Computed values

Q: What does PBEsol on HSE06 geometries give for a C–C defect pair (C_i–C_Si) in c-Si (charge 0, spin 1, about D2d symmetry, nucleus: Si with 1 C at 1.90 Å and 3 Si at 2.35 to 2.43 Å, 1.9 Å from the atom with the most spin, mean of 4 alike) (remark: the isotropic part lacks core polarization)?
A: The isotropic hyperfine constant a(²⁹Si) is -45.6 MHz and the A_dip(²⁹Si) (A∥ = A_iso + 2A_dip) is -2.44 MHz.